DFT results

* Ge(110), with one H on each top Ge atom, etch step (*Ge)Ge(OH)3 + H2O(g) + NH3(g) → *GeH + Ge(OH)4(g) + NH3(g) (H2O breaking the last Ge-Ge back bond, with NH3 as the proton's relay; once the site has reacted with 2 H2O), 1.36 nm² cell: r2SCAN+rVV10 (remark: may include the relief of strain in an etched pit) ZPE contribution to the overall reaction energy (reactants and products both separated) -0.03 eV
* ordered Hf₀.₅Zr₀.₅O₂ in Pc, substitutional Ta impurity at the Hf site next to a substitutional F impurity at the O site, polar orthorhombic phase, Hf and Zr in alternate (001) planes, charge -1, spin 1/2, on the O site with 2 Hf and 2 Zr at a mean 2.19 Å, about C1 symmetry, nucleus: O with 1 Ta at 2.09 Å, 2 Zr at 2.09 to 2.10 Å and 1 Hf at 2.48 Å, 2.09 Å from the atom with the most spin: r2SCAN on HSE06 geometries (remark: this charge is never the stable one) ¹⁷O nuclear quadrupole coupling e²Qq/h -1.84 MHz, atomic spin population (Voronoi partitioning) 0.058 electrons
* reaction I2* → 2 I* on Si-terminated MnP-type RhSi(011) (axes b < a < c) precovered with 8.8 Cl per nm², 1.58 nm² cell: harmonic transition-state theory on rev-vdW-DF2 (remark: this method missed its lab check on clean surfaces' barriers; the saddle has no imaginary mode on a rigid slab) log10(kf/s⁻¹) at 200 °C 6.5, log10(kf/s⁻¹) at 300 °C 7.5, log10(kf/s⁻¹) at 400 °C 8.2, log10 of the reverse rate coefficient in s⁻¹ per surface site at 300 °C, for unit coverages of the reacting species -3.0
* N vacancy near the interface of SiO2 on Si3N4 (model 2), 4.9 Å into the amorphous Si3N4 from interface 2, at a site bonded to 3 Si: HSE (remark: one site in one model) total spin magnetic moment (q = -3) 0.00 μB, shortest Si-Si distance across the vacancy in charge state -3 2.29 Å
* hafnium(IV) silicate (HfSiO₄) in I4₁/amd, substitutional K impurity at the Si site: r2SCAN with HSE06 band edges + a polaron self-interaction correction (remark: a charge may not be stable; such peaks were too low in GaN) emission peak energy for radiative electron capture in charge state -2 2.23 eV
* clean InAs(110), band of the In-Cl stretch of Cl bonded to In (one mode per cell) at the reacting site after the step MoO2Cl2 → MoO2Cl* + Cl*, 1.6 nm² cell: GGA-PBEsol (remark: the product may have lower forms) harmonic vibrational frequency 313 cm-1
* O interstitial near the o-Hf₀.₅Zr₀.₅O₂(100)/a-Al₂O₃ interface, 2.4 Å into the amorphous Al2O3 from interface 1, bonded to 4 Al at charge 0, bonded to 3 Al at charge -2: r²SCAN (remark: one site in one model; not converged with the cell's size; the same calculation in HSE06 missed its lab check) U_eff = E(q+1) + E(q−1) − 2E(q) at q = -1 -0.20 eV
* wurtzite zinc monoxide in P6₃mc, vacancy on the O sublattice next to a substitutional Cu impurity at the Zn site, net spin 1 μB at charge 0 and 0 μB at charge -1: HISS (remark: one charge is never the lowest (negative U)) generalised configuration coordinate offset ΔQ between the 0 and -1 charge states 5.02 amu^½ Å, largest shift in atomic position between the relaxed 0 and -1 charge states 0.56 Å
* substitutional N on the O site near the interface of Al₂O₃ on GaN(0001), 1.1 Å into the amorphous Al2O3 from interface 1, the Ga face, (0001), of GaN against Al2O3, at a site bonded to 2 Al + 1 Ga: HSE (remark: one site in one model; shallow levels aren't counted; includes a wider rearrangement of the stack; its depth differs with its charge) charge state with minimum formation energy at the GaN VBM 2 e, most stable defect charge when the Fermi energy is at the bottom of the GaN conduction band -1 e
* ordered GeSe₀.₇₅S₀.₂₅ in P1̄, Pd interstitial, an ordered alloy: HSE dNN(Pd–S) at q = +2 2.36 Å, dNN(Pd–Ge) at q = +1 2.36 Å, dNN(Pd–S) at q = 0 2.29 Å
* monoclinic hafnium(IV) oxide, oxygen–hafnium divacancy, on the O site with 3 Hf neighbours at a mean 2.08 Å, net spin 0 μB at charge -2 and 1 μB at charge -3, in a metastable form at charge -3: DD-r2SCAN (2-/3-) CTL above the VBM 5.66 eV, (2-/3-) CTL below the CBM 0.92 eV
* heavily B-doped Si₃Ge (P-4m2) with 1.04% substitution on the Si sublattice (3.8×10²⁰ cm⁻³), ordered alloy, periodic array of neutral dopants, site beside 4 Si, at the undoped r2SCAN lattice, site symmetry -42m, no spin-orbit coupling: r²SCAN (remark: not checked against measurements; another form is close in energy, and other methods may prefer it) free-hole-to-acceptor ratio p/NA 1
* the reaction Al(iPr-amd)I* → Al(iPr-amd)* + I* on Al-terminated NiAl(100), iPr-amd: N,N'-diisopropylacetamidinate: harmonic transition-state theory on r2SCAN+rVV10//rev-vdW-DF2 (remark: the same calculation in rev-vdW-DF2 missed its lab check on barriers; the barrier may be far too high, as the top wasn't joined to the reactant; no saddle, as the path falls straight to the products) log10(kf/s⁻¹) at 200 °C 7.9, log10(kf/s⁻¹) at 300 °C 8.7, log10(kf/s⁻¹) at 400 °C 9.3, log10 of the reverse rate coefficient in s⁻¹ per surface site at 300 °C, for unit coverages of the reacting species 6.1
* amorphous In-Zn-O with In:Zn = 1:5, H atom (neighbours Zn at 1.62 Å (which has 3 O), Zn at 1.71 Å (3 O); nearest O at 2.42 and 2.97 Å) at an O vacancy holding one H (charge +1; as H on metal; the missing O was bonded to 4 Zn; nearest metals Zn at 1.9 Å, Zn at 2.0 Å, Zn at 2.1 Å, Zn at 3.1 Å and Zn at 3.1 Å): HSE06 on r2SCAN geometries (remark: such values missed their lab check, which had only other elements; a learned potential made the glass) ²H quadrupolar coupling constant (C_Q) 0.059 MHz, EFG asymmetry parameter η 0.58
* hydroxylated α-cristobalite SiO₂(101) (single silanols, 4.9 OH/nm²), C atom (in C2H6Al; bonded to 2 H, C and Al) of the adsorbed product of the step O-AlEt2* → O-AlHEt* + CH2=CH2 (earlier: AlEt3 monomer binds at O-H and loses Et as C2H6), coverage 0.61 per nm²: HSE06 ΔSCF on r2SCAN+rVV10 geometries (remark: its lab check passed, but had no case like this; the product may have lower forms) C 1s binding energy (referenced to the vacuum level of the adsorbate-free surface, calibrated to one measured line) 288.91 eV
* 4H-SiC(0001), with one OH on each top Si atom, ordered monolayer of the aminosilane C8H21NSi (O-H* + R-SiMe2(NMe2) → O-SiMe2R* + HNMe2, R = butyl), 2.04 molecules per nm², 1 per cell: optB88-vdW on rev-vdW-DF2 geometries (remark: not checked against measurements; on the hexagonally stacked one of this polytype's two terraces) ΔE_rxn per molecule (vs uncoated surface + gas, negative if favourable) -0.78 eV